Computed values

Formula, System, Theory, Remark, Result
"bare InP(110) following fluorine adsorption, 4.1 × 10¹⁴ cm⁻² F added", "removal of one surface atom as In(g), 1.47 nm² cell", HSE06//r2SCAN+rVV10, "not checked against measurements; a rebuilt layer, which a real surface needn't reach; an upper bound", "removal energy (at the easiest site found, with any ligands taken from the surface) 4.99 eV"
an O vacancy near the interface of amorphous Al2O3 on amorphous In3GaZn2O8, "6.7 Å into the amorphous In3GaZn2O8 from interface 2, total charge +2, reaction: H in the O vacancy + H on a nearby anion → the vacancy + H2", HSE, one path at one site in one model; an end point may not be fully relaxed; not checked against measurements, forward barrier 0.38 eV